Calculated properties

Calculations on the protonolysis channel of the gas-phase Al(CH3)3 + HN(CH3)2 reaction leading to Al(N(CH3)2)(CH3)2 + CH4 with transition-state theory with Eckart tunneling on r²SCAN-D4//ωB97X-D3(BJ) (remark: the same calculation in ωB97M-V missed its lab check on rates) yield a log10 of the rate constant in cm³ molecule⁻¹ s⁻¹ (100 °C, high-pressure limit) of -13.8, a log10 of the rate constant in cm³ molecule⁻¹ s⁻¹ (200 °C, high-pressure limit) of -13.9, a log10 of the rate constant in cm³ molecule⁻¹ s⁻¹ (300 °C, high-pressure limit) of -14.0 and a log10 of the rate constant in cm³ molecule⁻¹ s⁻¹ (400 °C, high-pressure limit) of -14.0.
Calculations on the gas-phase reaction Ru(tmm)(CO)2 + Si(OOH)(OSiH3)3 → RuH(OOSi(OSiH3)3)(tmm)(CO)2 (second reactant: a molecular model of a hydroperoxide; surface modeled: silica; tmm: trimethylenemethane) with transition-state theory with Eckart tunneling on ωB97M-V//ωB97X-D3(BJ) (remark: not checked against measurements; the pair has a much lower bound form, so the molecule may stay on the site instead) yield a log10 of the rate constant in cm³ molecule⁻¹ s⁻¹ (100 °C, high-pressure limit) of -24.4, a log10 of the rate constant in cm³ molecule⁻¹ s⁻¹ (200 °C, high-pressure limit) of -22.9, a log10 of the rate constant in cm³ molecule⁻¹ s⁻¹ (300 °C, high-pressure limit) of -21.9 and a log10 of the rate constant in cm³ molecule⁻¹ s⁻¹ (400 °C, high-pressure limit) of -21.1.
Calculations on the gas-phase ligand exchange Ir(CH2CHCH2)(CO)3 + Si2H6 → IrH(CO)3 + CH2CHCH2SiH2SiH3 with transition-state theory with Eckart tunneling on ωB97M-V//ωB97X-D3(BJ) (remark: not checked against measurements; part of the path wasn't followed, so the barrier may be higher; one step's saddle wasn't found in DFT) yield a log10 of the rate constant in cm³ molecule⁻¹ s⁻¹ (100 °C, high-pressure limit) of -27.3, a log10 of the rate constant in cm³ molecule⁻¹ s⁻¹ (200 °C, high-pressure limit) of -24.6, a log10 of the rate constant in cm³ molecule⁻¹ s⁻¹ (300 °C, high-pressure limit) of -22.8 and a log10 of the rate constant in cm³ molecule⁻¹ s⁻¹ (400 °C, high-pressure limit) of -21.6.
Calculations on the gas-phase reaction Nb(CH3)3Cl2 + HCl → Nb(CH3)2Cl3 + CH4 with transition-state theory with Eckart tunneling on ωB97M-V//ωB97X-D3(BJ) (remark: this method missed its lab check on rates) yield a log10 of the rate constant in cm³ molecule⁻¹ s⁻¹ (100 °C, high-pressure limit) of -19.6, a log10 of the rate constant in cm³ molecule⁻¹ s⁻¹ (200 °C, high-pressure limit) of -18.3, a log10 of the rate constant in cm³ molecule⁻¹ s⁻¹ (300 °C, high-pressure limit) of -17.3 and a log10 of the rate constant in cm³ molecule⁻¹ s⁻¹ (400 °C, high-pressure limit) of -16.6.
With transition-state theory with Eckart tunneling on PW6B95-D3(BJ)//ωB97X-D3(BJ), we obtain for the gas-phase reaction between HfCl4 and SiH3 yielding HfCl3 and SiH3Cl by abstraction (remark: not checked against measurements; strong spin-orbit coupling is left out) a log10 of the rate constant in cm³ molecule⁻¹ s⁻¹ (100 °C, high-pressure limit) of -17.2, a log10 of the rate constant in cm³ molecule⁻¹ s⁻¹ (200 °C, high-pressure limit) of -16.3, a log10 of the rate constant in cm³ molecule⁻¹ s⁻¹ (300 °C, high-pressure limit) of -15.7 and a log10 of the rate constant in cm³ molecule⁻¹ s⁻¹ (400 °C, high-pressure limit) of -15.3.
With transition-state theory with Eckart tunneling on r²SCAN-D4//ωB97X-D3(BJ), we obtain for the gas-phase reaction IrF6 + CH3OH → Ir(CH3O)F5 + HF (remark: the same calculation in ωB97M-V missed its lab check on rates; strong spin-orbit coupling is left out) a log10 of the rate constant in cm³ molecule⁻¹ s⁻¹ (100 °C, high-pressure limit) of -30.3, a log10 of the rate constant in cm³ molecule⁻¹ s⁻¹ (200 °C, high-pressure limit) of -26.4, a log10 of the rate constant in cm³ molecule⁻¹ s⁻¹ (300 °C, high-pressure limit) of -23.8 and a log10 of the rate constant in cm³ molecule⁻¹ s⁻¹ (400 °C, high-pressure limit) of -22.0.
With transition-state theory with Eckart tunneling on ωB97M-V//ωB97X-D3(BJ), we obtain for the exchange reaction Ni(CH2CHCH2)2(g) + Zn(C2H5)2(g) → Ni(CH2CHCH2)(C2H5)(g) + Zn(CH2CHCH2)(C2H5)(g) (remark: not checked against measurements) a log10 of the rate constant in cm³ molecule⁻¹ s⁻¹ (100 °C, high-pressure limit) of -21.0, a log10 of the rate constant in cm³ molecule⁻¹ s⁻¹ (200 °C, high-pressure limit) of -18.4, a log10 of the rate constant in cm³ molecule⁻¹ s⁻¹ (300 °C, high-pressure limit) of -17.4 and a log10 of the rate constant in cm³ molecule⁻¹ s⁻¹ (400 °C, high-pressure limit) of -17.1.
With transition-state theory with Eckart tunneling on PW6B95-D3(BJ)//ωB97X-D3(BJ), we obtain for the gas-phase reaction Si(OCH3)3(CH2CH2CH3) + cyclo[CH2SiH2CH2SiH2] → Si(OCH3)2(CH2CH2CH3)(CH2SiH2CH2SiH2OCH3) (second reactant: a molecular model of a carbosilane ring of two Si; surface modeled: a low-k organosilicate) (remark: not checked against measurements) a log10 of the rate constant in cm³ molecule⁻¹ s⁻¹ (100 °C, high-pressure limit) of -37.1, a log10 of the rate constant in cm³ molecule⁻¹ s⁻¹ (200 °C, high-pressure limit) of -32.8, a log10 of the rate constant in cm³ molecule⁻¹ s⁻¹ (300 °C, high-pressure limit) of -30.0 and a log10 of the rate constant in cm³ molecule⁻¹ s⁻¹ (400 °C, high-pressure limit) of -27.9.
Calculations on the gas-phase reaction ZrF4 + HCl → ZrClF3 + HF with transition-state theory with Eckart tunneling on PBE0-D3(BJ)//ωB97X-D3(BJ) (remark: the same calculation in ωB97M-V missed its lab check on rates) yield a log10 of the rate constant in cm³ molecule⁻¹ s⁻¹ (100 °C, high-pressure limit) of -14.2, a log10 of the rate constant in cm³ molecule⁻¹ s⁻¹ (200 °C, high-pressure limit) of -13.8, a log10 of the rate constant in cm³ molecule⁻¹ s⁻¹ (300 °C, high-pressure limit) of -13.6 and a log10 of the rate constant in cm³ molecule⁻¹ s⁻¹ (400 °C, high-pressure limit) of -13.4.
Calculations on the gas-phase reaction Si(CH3)3(NHSi(CH3)3) + SiH3OH → Si(CH3)3(OSiH3) + Si(CH3)3(NH2) (second reactant: a molecular model of a lone silanol, in its smallest model; surface modeled: silica) with transition-state theory with Eckart tunneling on r²SCAN-D4//ωB97X-D3(BJ) (remark: not checked against measurements) yield a log10 of the rate constant in cm³ molecule⁻¹ s⁻¹ (100 °C, high-pressure limit) of -25.8, a log10 of the rate constant in cm³ molecule⁻¹ s⁻¹ (200 °C, high-pressure limit) of -23.6, a log10 of the rate constant in cm³ molecule⁻¹ s⁻¹ (300 °C, high-pressure limit) of -22.2 and a log10 of the rate constant in cm³ molecule⁻¹ s⁻¹ (400 °C, high-pressure limit) of -21.3.
Calculations on the gas-phase reaction MoCl5 + Si(NH2)(OSiH3)3 → Mo(NH2)Cl4 + SiCl(OSiH3)3 (second reactant: a molecular model of an amino group on oxide; surface modeled: silicon oxynitride) with transition-state theory with Eckart tunneling on PW6B95-D3(BJ)//ωB97X-D3(BJ) (remark: not checked against measurements; overstated, as the saddle lies below the reactants) yield a log10 of the rate constant in cm³ molecule⁻¹ s⁻¹ (100 °C, high-pressure limit) of -18.0, a log10 of the rate constant in cm³ molecule⁻¹ s⁻¹ (200 °C, high-pressure limit) of -17.9, a log10 of the rate constant in cm³ molecule⁻¹ s⁻¹ (300 °C, high-pressure limit) of -17.8 and a log10 of the rate constant in cm³ molecule⁻¹ s⁻¹ (400 °C, high-pressure limit) of -17.7.
Calculations on the gas-phase reaction MoH2Cp2 + Si(OH)(OSiH3)3 → MoH(OSi(OSiH3)3)Cp2 + H2 (second reactant: a molecular model of a lone silanol; surface modeled: silica) with transition-state theory with Eckart tunneling on ωB97M-V//ωB97X-D3(BJ) (remark: not checked against measurements) yield a log10 of the rate constant in cm³ molecule⁻¹ s⁻¹ (100 °C, high-pressure limit) of -37.1, a log10 of the rate constant in cm³ molecule⁻¹ s⁻¹ (200 °C, high-pressure limit) of -32.7, a log10 of the rate constant in cm³ molecule⁻¹ s⁻¹ (300 °C, high-pressure limit) of -29.8 and a log10 of the rate constant in cm³ molecule⁻¹ s⁻¹ (400 °C, high-pressure limit) of -27.8.
With transition-state theory with Eckart tunneling on PBE0-D3(BJ)//ωB97X-D3(BJ), we obtain for the metathesis reaction HfCl4(g) + SiH3N(CH3)2(g) → Hf(N(CH3)2)Cl3(g) + SiH3Cl(g) (remark: not checked against measurements) a log10 of the rate constant in cm³ molecule⁻¹ s⁻¹ (100 °C, high-pressure limit) of -18.9, a log10 of the rate constant in cm³ molecule⁻¹ s⁻¹ (200 °C, high-pressure limit) of -18.1, a log10 of the rate constant in cm³ molecule⁻¹ s⁻¹ (300 °C, high-pressure limit) of -17.6 and a log10 of the rate constant in cm³ molecule⁻¹ s⁻¹ (400 °C, high-pressure limit) of -17.2.
With transition-state theory with Eckart tunneling on PW6B95-D3(BJ)//ωB97X-D3(BJ), we obtain for the gas-phase reaction WOF4 + CH3OH → WO(CH3O)F3 + HF (remark: the same calculation in ωB97M-V missed its lab check on rates) a log10 of the rate constant in cm³ molecule⁻¹ s⁻¹ (100 °C, high-pressure limit) of -14.7, a log10 of the rate constant in cm³ molecule⁻¹ s⁻¹ (200 °C, high-pressure limit) of -14.5, a log10 of the rate constant in cm³ molecule⁻¹ s⁻¹ (300 °C, high-pressure limit) of -14.4 and a log10 of the rate constant in cm³ molecule⁻¹ s⁻¹ (400 °C, high-pressure limit) of -14.3.
Calculations on the gas-phase protolysis MoCl4 + HI → MoCl3I + HCl with transition-state theory with Eckart tunneling on PBE0-D3(BJ)//ωB97X-D3(BJ) (remark: the same calculation in ωB97M-V missed its lab check on rates) yield a log10 of the rate constant in cm³ molecule⁻¹ s⁻¹ (100 °C, high-pressure limit) of -20.0, a log10 of the rate constant in cm³ molecule⁻¹ s⁻¹ (200 °C, high-pressure limit) of -18.4, a log10 of the rate constant in cm³ molecule⁻¹ s⁻¹ (300 °C, high-pressure limit) of -17.3 and a log10 of the rate constant in cm³ molecule⁻¹ s⁻¹ (400 °C, high-pressure limit) of -16.5.
With transition-state theory with Eckart tunneling on PBE0-D3(BJ)//ωB97X-D3(BJ), we obtain for the gas-phase reaction Si(CH3)3(N(CH3)2) + HOSiH2OSiH2OH → Si(CH3)3(OSiH2OSiH2OH) + HN(CH3)2 (second reactant: a molecular model of a pair of neighbouring silanols; surface modeled: silica) (remark: not checked against measurements; a proton relay through the neighboring OH wasn't searched, and can be far lower; part of the path wasn't followed, so the barrier may be higher) a log10 of the rate constant in cm³ molecule⁻¹ s⁻¹ (100 °C, high-pressure limit) of -20.9, a log10 of the rate constant in cm³ molecule⁻¹ s⁻¹ (200 °C, high-pressure limit) of -20.2, a log10 of the rate constant in cm³ molecule⁻¹ s⁻¹ (300 °C, high-pressure limit) of -19.8 and a log10 of the rate constant in cm³ molecule⁻¹ s⁻¹ (400 °C, high-pressure limit) of -19.4.
Calculations on the gas-phase protolysis TaCl5 + (CH3)2NNH2 → Ta(CH3N(CH3)NH)Cl4 + HCl with transition-state theory with Eckart tunneling on PBE0-D3(BJ)//ωB97X-D3(BJ) (remark: the same calculation in ωB97M-V missed its lab check on rates) yield a log10 of the rate constant in cm³ molecule⁻¹ s⁻¹ (100 °C, high-pressure limit) of -14.3, a log10 of the rate constant in cm³ molecule⁻¹ s⁻¹ (200 °C, high-pressure limit) of -14.5, a log10 of the rate constant in cm³ molecule⁻¹ s⁻¹ (300 °C, high-pressure limit) of -14.5 and a log10 of the rate constant in cm³ molecule⁻¹ s⁻¹ (400 °C, high-pressure limit) of -14.6.
With transition-state theory with Eckart tunneling on r²SCAN-D4//ωB97X-D3(BJ), we obtain for the oxidative addition reaction Co(CH2CHCH2)(CO)2 + SiH2Cl2 → Co(CH2CHCH2)(SiH2Cl)Cl(CO)2 in the gas phase (remark: the same calculation in ωB97M-V missed its lab check on rates; may be far slower at low pressure) a log10 of the rate constant in cm³ molecule⁻¹ s⁻¹ (100 °C, high-pressure limit) of -21.3, a log10 of the rate constant in cm³ molecule⁻¹ s⁻¹ (200 °C, high-pressure limit) of -20.2, a log10 of the rate constant in cm³ molecule⁻¹ s⁻¹ (300 °C, high-pressure limit) of -19.4 and a log10 of the rate constant in cm³ molecule⁻¹ s⁻¹ (400 °C, high-pressure limit) of -18.8.
With transition-state theory with Eckart tunneling on PBE0-D3(BJ)//ωB97X-D3(BJ), we obtain for the gas-phase reaction HfCl4 + cyclo[OSiH2OSiH2] → Hf(OSiH2OSiH2Cl)Cl3 (second reactant: a molecular model of a siloxane ring of two Si; surface modeled: silica) (remark: not checked against measurements; overstated, as the saddle lies below the reactants) a log10 of the rate constant in cm³ molecule⁻¹ s⁻¹ (100 °C, high-pressure limit) of -9.6, a log10 of the rate constant in cm³ molecule⁻¹ s⁻¹ (200 °C, high-pressure limit) of -9.6, a log10 of the rate constant in cm³ molecule⁻¹ s⁻¹ (300 °C, high-pressure limit) of -10.0 and a log10 of the rate constant in cm³ molecule⁻¹ s⁻¹ (400 °C, high-pressure limit) of -10.5.
With transition-state theory with Eckart tunneling on ωB97M-V//ωB97X-D3(BJ), we obtain for the gas-phase ligand exchange Ni(CH2CHCH2)Cp + SiH3N(CH3)2 → Ni(N(CH3)2)Cp + SiH3CH2CHCH2 (remark: not checked against measurements; needs a change of spin, so may be far slower) a log10 of the rate constant in cm³ molecule⁻¹ s⁻¹ (100 °C, triplet path, high-pressure limit) of -31.1, a log10 of the rate constant in cm³ molecule⁻¹ s⁻¹ (200 °C, triplet path, high-pressure limit) of -27.8, a log10 of the rate constant in cm³ molecule⁻¹ s⁻¹ (300 °C, triplet path, high-pressure limit) of -25.7 and a log10 of the rate constant in cm³ molecule⁻¹ s⁻¹ (400 °C, triplet path, high-pressure limit) of -24.1.
With transition-state theory with Eckart tunneling on PBE0-D3(BJ)//ωB97X-D3(BJ), we obtain for the gas-phase addition MoOF4 + SiH4 → Mo(SiH3)(OH)F4 (remark: not checked against measurements; may be far slower at low pressure) a log10 of the rate constant in cm³ molecule⁻¹ s⁻¹ (100 °C, high-pressure limit) of -42.1, a log10 of the rate constant in cm³ molecule⁻¹ s⁻¹ (200 °C, high-pressure limit) of -36.1, a log10 of the rate constant in cm³ molecule⁻¹ s⁻¹ (300 °C, high-pressure limit) of -32.0 and a log10 of the rate constant in cm³ molecule⁻¹ s⁻¹ (400 °C, high-pressure limit) of -29.1.
With transition-state theory with Eckart tunneling on ωB97M-V//ωB97X-D3(BJ), we obtain for the gas-phase reaction MoO2Br2 + SiH(OSiH3)3 → Mo(OSi(OSiH3)3)(OH)Br2 (second reactant: a molecular model of a hydride; surface modeled: silica) (remark: not checked against measurements; needs a change of spin, so may be far slower) a log10 of the rate constant in cm³ molecule⁻¹ s⁻¹ (100 °C, singlet path, high-pressure limit) of -41.6, a log10 of the rate constant in cm³ molecule⁻¹ s⁻¹ (200 °C, singlet path, high-pressure limit) of -36.3, a log10 of the rate constant in cm³ molecule⁻¹ s⁻¹ (300 °C, singlet path, high-pressure limit) of -32.7 and a log10 of the rate constant in cm³ molecule⁻¹ s⁻¹ (400 °C, singlet path, high-pressure limit) of -30.2.
Calculations on the gas-phase protolysis ZnCl2 + HI → ZnClI + HCl with transition-state theory with Eckart tunneling on ωB97M-V//ωB97X-D3(BJ) (remark: this method missed its lab check on rates) yield a log10 of the rate constant in cm³ molecule⁻¹ s⁻¹ (100 °C, high-pressure limit) of -13.4, a log10 of the rate constant in cm³ molecule⁻¹ s⁻¹ (200 °C, high-pressure limit) of -13.1, a log10 of the rate constant in cm³ molecule⁻¹ s⁻¹ (300 °C, high-pressure limit) of -12.8 and a log10 of the rate constant in cm³ molecule⁻¹ s⁻¹ (400 °C, high-pressure limit) of -12.7.
With transition-state theory with Eckart tunneling on PBE0-D3(BJ)//ωB97X-D3(BJ), we obtain for the gas-phase reaction Hf(MeCp)2(CH3)2 + Si(OH)2(OSiH3)2 → Hf(OSi(OH)(OSiH3)2)(MeCp)(CH3)2 + MeCpH (second reactant: a molecular model of a geminal silanol; surface modeled: silica; MeCpH: 1-methylcyclopentadiene) (remark: not checked against measurements; part of the path wasn't followed, so the barrier may be higher) a log10 of the rate constant in cm³ molecule⁻¹ s⁻¹ (100 °C, high-pressure limit) of -22.5, a log10 of the rate constant in cm³ molecule⁻¹ s⁻¹ (200 °C, high-pressure limit) of -21.5, a log10 of the rate constant in cm³ molecule⁻¹ s⁻¹ (300 °C, high-pressure limit) of -20.8 and a log10 of the rate constant in cm³ molecule⁻¹ s⁻¹ (400 °C, high-pressure limit) of -20.3.
Calculations on the gas-phase protolysis CoCp2 + HCOOH → Co(HCOO)Cp + CpH with transition-state theory with Eckart tunneling on r²SCAN-D4//ωB97X-D3(BJ) (remark: the same calculation in ωB97M-V missed its lab check on rates; part of the path wasn't followed, so the barrier may be higher; needs a change of spin, so may be far slower) yield a log10 of the rate constant in cm³ molecule⁻¹ s⁻¹ (100 °C, quartet path, high-pressure limit) of -22.8, a log10 of the rate constant in cm³ molecule⁻¹ s⁻¹ (200 °C, quartet path, high-pressure limit) of -20.8, a log10 of the rate constant in cm³ molecule⁻¹ s⁻¹ (300 °C, quartet path, high-pressure limit) of -19.4 and a log10 of the rate constant in cm³ molecule⁻¹ s⁻¹ (400 °C, quartet path, high-pressure limit) of -18.4.
Calculations on the gas-phase oxidative addition RuCl4 + H2 → RuH2Cl4 with transition-state theory with Eckart tunneling on r²SCAN-D4//ωB97X-D3(BJ) (remark: the same calculation in ωB97M-V missed its lab check on rates; a ground state's spin is unsure; spin-contaminated; part of the path wasn't followed, so the barrier may be higher; a far lower saddle may exist; may be far slower at low pressure) yield a log10 of the rate constant in cm³ molecule⁻¹ s⁻¹ (100 °C, high-pressure limit) of -23.2, a log10 of the rate constant in cm³ molecule⁻¹ s⁻¹ (200 °C, high-pressure limit) of -20.7, a log10 of the rate constant in cm³ molecule⁻¹ s⁻¹ (300 °C, high-pressure limit) of -19.0 and a log10 of the rate constant in cm³ molecule⁻¹ s⁻¹ (400 °C, high-pressure limit) of -17.8.
Calculations on the oxidative addition reaction RuH2(PF3)3 + H2 → RuH4(PF3)3 in the gas phase with transition-state theory with Eckart tunneling on r²SCAN-D4//ωB97X-D3(BJ) (remark: the same calculation in ωB97M-V missed its lab check on rates; in ωB97M-V at 300 °C it's limited by collisions, so only an upper bound; overstated, as the saddle lies below the reactants; may be far slower at low pressure) yield a log10 of the rate constant in cm³ molecule⁻¹ s⁻¹ (100 °C, high-pressure limit) of -8.8, a log10 of the rate constant in cm³ molecule⁻¹ s⁻¹ (200 °C, high-pressure limit) of -8.8, a log10 of the rate constant in cm³ molecule⁻¹ s⁻¹ (300 °C, high-pressure limit) of -8.7 and a log10 of the rate constant in cm³ molecule⁻¹ s⁻¹ (400 °C, high-pressure limit) of -8.7.
Calculations on the gas-phase reaction RhH(CO)4 + HI → RhI(CO)4 + H2 with transition-state theory with Eckart tunneling on r²SCAN-D4//ωB97X-D3(BJ) (remark: the same calculation in ωB97M-V missed its lab check on rates) yield a log10 of the rate constant in cm³ molecule⁻¹ s⁻¹ (100 °C, high-pressure limit) of -27.1, a log10 of the rate constant in cm³ molecule⁻¹ s⁻¹ (200 °C, high-pressure limit) of -24.0, a log10 of the rate constant in cm³ molecule⁻¹ s⁻¹ (300 °C, high-pressure limit) of -22.0 and a log10 of the rate constant in cm³ molecule⁻¹ s⁻¹ (400 °C, high-pressure limit) of -20.6.
Calculations on the gas-phase silylation Mo(CH2CHCH2)Cp(CO)2 + SiH4 → Mo(CH2CHCH2)(SiH3)(CO)2 + CpH with transition-state theory with Eckart tunneling on r²SCAN-D4//ωB97X-D3(BJ) (remark: not checked against measurements) yield a log10 of the rate constant in cm³ molecule⁻¹ s⁻¹ (100 °C, high-pressure limit) of -45.2, a log10 of the rate constant in cm³ molecule⁻¹ s⁻¹ (200 °C, high-pressure limit) of -38.4, a log10 of the rate constant in cm³ molecule⁻¹ s⁻¹ (300 °C, high-pressure limit) of -33.9 and a log10 of the rate constant in cm³ molecule⁻¹ s⁻¹ (400 °C, high-pressure limit) of -30.7.
Calculations on the gas-phase abstraction Mo((CH3)3CN)2(N(CH3)2)2 + H → Mo(CH3C(CH2)(CH3)N)((CH3)3CN)(N(CH3)2)2 + H2 with transition-state theory with Eckart tunneling on PBE0-D3(BJ)//ωB97X-D3(BJ) (remark: not checked against measurements) yield a log10 of the rate constant in cm³ molecule⁻¹ s⁻¹ (100 °C, high-pressure limit) of -14.3, a log10 of the rate constant in cm³ molecule⁻¹ s⁻¹ (200 °C, high-pressure limit) of -13.5, a log10 of the rate constant in cm³ molecule⁻¹ s⁻¹ (300 °C, high-pressure limit) of -12.9 and a log10 of the rate constant in cm³ molecule⁻¹ s⁻¹ (400 °C, high-pressure limit) of -12.5.
With transition-state theory with Eckart tunneling on PBE0-D3(BJ)//ωB97X-D3(BJ), we obtain for the gas-phase reaction between ScCl3 and SiH3 yielding ScCl2 and SiH3Cl by abstraction (remark: not checked against measurements; in ωB97M-V at 300 °C it's limited by the products' separation, so only an upper bound; overstated, as the saddle lies below the reactants) a log10 of the rate constant in cm³ molecule⁻¹ s⁻¹ (100 °C, high-pressure limit) of -17.1, a log10 of the rate constant in cm³ molecule⁻¹ s⁻¹ (200 °C, high-pressure limit) of -15.5, a log10 of the rate constant in cm³ molecule⁻¹ s⁻¹ (300 °C, high-pressure limit) of -14.5 and a log10 of the rate constant in cm³ molecule⁻¹ s⁻¹ (400 °C, high-pressure limit) of -13.8.
With transition-state theory with Eckart tunneling on PW6B95-D3(BJ)//ωB97X-D3(BJ), we obtain for the gas-phase reaction PtCl2(CO)2 + HI → PtClI(CO)2 + HCl (remark: the same calculation in ωB97M-V missed its lab check on rates) a log10 of the rate constant in cm³ molecule⁻¹ s⁻¹ (100 °C, high-pressure limit) of -20.4, a log10 of the rate constant in cm³ molecule⁻¹ s⁻¹ (200 °C, high-pressure limit) of -18.9, a log10 of the rate constant in cm³ molecule⁻¹ s⁻¹ (300 °C, high-pressure limit) of -17.9 and a log10 of the rate constant in cm³ molecule⁻¹ s⁻¹ (400 °C, high-pressure limit) of -17.1.